DFT results

Crystal & Space group & Case & Theory & Remark & Result \\
\hline
sapphire (aluminum oxide) & - & Al-site P, charge -1, C3 symmetry, atom: the defect's P, with 3 O as neighbours & HSE06 at r2SCAN's lattice & - & largest wavenumber from the one-atom partial Hessian (rest of the lattice frozen) 332 1/cm \\
wurtzite AlN & P63mc & Hf on Al's site next to O on N's site, charge -1, Cs symmetry, atom: the defect's O, with 3 Al and 1 Hf as neighbours & HSE06 at r2SCAN's lattice & - & largest wavenumber from the one-atom partial Hessian (rest of the lattice frozen) 695 1/cm \\
HfO2 & Pca21 & C on O's site next to N on O's site, charge 0, at a 4-fold site of O, C1 symmetry, atom: the defect's C, with 1 N, 4 Hf and 2 O as neighbours & DFT (r2SCAN) & - & largest wavenumber from the one-atom partial Hessian (rest of the lattice frozen) 785 1/cm; ν̃_E (intermediate-stiffness axis, all other atoms fixed) 703 1/cm; lowest principal Einstein frequency of the atom with the rest of the lattice held fixed 468 1/cm \\
carbon (C) & #227 & B substitutional neighboring a Ge substitutional, charge 0, C3v symmetry, atom: the defect's B, with 3 C and 1 Ge as neighbours & RPBE at r2SCAN's lattice & - & largest wavenumber from the one-atom partial Hessian (rest of the lattice frozen) 1025 1/cm \\
hexagonal boron nitride & - & antisite N on the B sublattice neighboring N-site O, at the measured lattice, charge -1, Cs symmetry, atom: the defect's O, with 2 B as neighbours & RPBE & - & largest wavenumber from the one-atom partial Hessian (rest of the lattice frozen) 912 1/cm \\
3C-silicon carbide & - & Si-site P neighboring a missing Si atom, 3C polytype, charge 0, Cs symmetry, atom: the defect's P, with 4 C as neighbours & PBEsol at r2SCAN's lattice & the ground state's spin is unsure & largest wavenumber from the one-atom partial Hessian (rest of the lattice frozen) 528 1/cm \\
beta-gallium(III) oxide & - & O-site N neighboring O-site N, charge +2, at a 3-fold site of O, Ci symmetry, atom: the other of the defect's two N, with 1 N and 2 Ga as neighbours & DFT (r2SCAN) & - & largest wavenumber from the one-atom partial Hessian (rest of the lattice frozen) 1128 1/cm; ν̃_E (intermediate-stiffness axis, all other atoms fixed) 639 1/cm; lowest principal Einstein frequency of the atom with the rest of the lattice held fixed 411 1/cm \\
hexagonal lanthana & #164 & La-site Si neighboring a missing La atom, charge -2, C1 but nearly Cs symmetry, atom: the defect's Si, with 4 O as neighbours & DFT (r2SCAN) & - & largest wavenumber from the one-atom partial Hessian (rest of the lattice frozen) 658 1/cm; ν̃_E (intermediate-stiffness axis, all other atoms fixed) 617 1/cm; lowest principal Einstein frequency of the atom with the rest of the lattice held fixed 586 1/cm \\
zinc-blende gallium(III) phosphide & - & P-site O neighboring interstitial H, charge +2, Cs symmetry, atom: the defect's H, with 1 O as neighbours & DFT (r2SCAN) & - & largest wavenumber from the one-atom partial Hessian (rest of the lattice frozen) 3474 1/cm; ν̃_E (intermediate-stiffness axis, all other atoms fixed) 969 1/cm; lowest principal Einstein frequency of the atom with the rest of the lattice held fixed 556 1/cm \\
diamond-cubic germanium & #227 & Si substitutional neighboring interstitial O, at the measured lattice, charge 0, Cs symmetry, atom: the defect's Si, with 1 O and 3 Ge as neighbours & DFT (r2SCAN) & - & largest wavenumber from the one-atom partial Hessian (rest of the lattice frozen) 587 1/cm; ν̃_E (intermediate-stiffness axis, all other atoms fixed) 379 1/cm; lowest principal Einstein frequency of the atom with the rest of the lattice held fixed 368 1/cm \\
bixbyite yttria & - & Y-site Si neighboring Y-site Si, charge +2, C1 symmetry, atom: the other of the defect's two Si, with 4 O as neighbours & DFT (r2SCAN) & - & largest wavenumber from the one-atom partial Hessian (rest of the lattice frozen) 626 1/cm; ν̃_E (intermediate-stiffness axis, all other atoms fixed) 570 1/cm; lowest principal Einstein frequency of the atom with the rest of the lattice held fixed 557 1/cm \\
silicon-I & - & In substitutional neighboring interstitial Li, charge 0, C3v symmetry, atom: the defect's Li, with 9 Si and 1 In as neighbours & HSE06 at r2SCAN's lattice & - & highest local vibrational mode (LVM) frequency with only this atom allowed to move (64-site supercell, single-k-point sampling) 414 1/cm \\